* LaYPt<sub>2</sub>(0 1 0) surface (Amm2, no. 38), 11.5 Å slab: hybrid DFT (HSE06) computed bandgap 0.00 eV